First-principles data

PET-OMAD-S (machine-learned potential) gives Ca6HfSe8 (Fm-3m) a volume of 26.3 Å³ per atom.

PET-MAD-S 1.6 (machine-learned potential) predicts that CdZn2SSe2 (Cm) has a volume of 23.6 Å³ per atom.

r2SCAN+rVV10 gives LuAu3 (Pmmn) a volume of 18.7 Å³ per atom.

r2SCAN gives Y8O5N (C222) a volume of 16.5 Å³ per atom.